DFT results

At the DFT (r2SCAN) level, the yttrium nickel germanide Y3Ni11Ge4 [P63/mmc] shows a formation energy from the elements of -0.40 eV atom⁻¹. At the r²SCAN+rVV10 level, the gold scandium tin selenide AuScSnSe3 [Pnma] shows a first-neighbor distance r(Au–Se) of 2.48 Å, a first-neighbor distance r(Sc–Se) of 2.72 Å and a first-neighbor distance r(Sn–Se) of 2.75 Å.